DFT results

Crystal, Symmetry, Theory, Remark, Magnetic moment [μB/atom]
praseodymium nickel silicide PrNi2Si2, I4/mmm, DFT (PBE), 4f moments left out, 0.00
CsBaPtAu intermetallic, F-43m, r2SCANh, -, 0.00
cesium thallium tin selenide CsTlSn2Se6, P1, HSEsol, -, 0.00
calcium palladium chloride CaPdCl6, R-3, r2SCAN+rVV10, -, 0.00
CsBaAs2P5, P21, DFT (PBEsol), -, 0.00
Na2W2O7, C2, r2SCAN+U, -, 0.00
magnesium molybdenum oxide Mg2MoO4, Cmmm, r2SCAN+U, -, 0.00
rhodium molybdenum fluoride RhMoF6, Fm-3m, r2SCAN meta-GGA, -, 0.12
strontium molybdate(IV), Imma, r2SCAN meta-GGA, -, 0.00
rubidium copper sulfide Rb3Cu8S6, C2/m, r2SCAN meta-GGA, -, 0.00
titanium hydride Ti4H3, P-4m2, r2SCAN meta-GGA, -, 0.00
AgMnF6, P4/m, r2SCAN+U, the magnetic order is undecided, 0.39
copper uranium oxide Cu3UO6, R-3, r2SCAN+U, -, 0.00
RbLiSi2O5, Pca21, r2SCAN meta-GGA, -, 0.00
YCuGeS3, Cmcm, HSE06 hybrid DFT, -, 0.00
dichlorine monoxide, I41/amd, r2SCAN meta-GGA, -, 0.00